orthorhombic VMoGe₄ in Cmme; DFT-r2SCAN; ΔEf: -0.09 eV/atom
tetragonal Hf₅RuRh₄ in P4/mmm; GAM (remark: doubtful: it includes the strain energy of another functional's geometry); ΔEf: -0.76 eV/atom
GaGe2Sb in I-42d; PET-OMat-S (machine-learned potential); ΔEf: 0.02 eV/atom
InSeO3F in P-1; SevenNet-0 (machine-learned potential); ΔEf: -1.43 eV/atom
orthorhombic ZrTiN in Pmmn; rev-vdW-DF2 (remark: doubtful: it includes the strain energy of another functional's geometry); ΔEf: -1.34 eV/atom
orthorhombic Ta₂NbP in Cmcm; DFT-r2SCAN; ΔEf: -0.67 eV/atom
tetragonal Sc₄AgZn₅ in P4/mmm; DFT-HSE06 (remark: doubtful: it includes the strain energy of another functional's geometry); ΔEf: -0.33 eV/atom
Ba2SrMg2As4 in C2/m; vdW-DF3-opt2 (remark: doubtful: it includes the strain energy of another functional's geometry); ΔEf: -1.05 eV/atom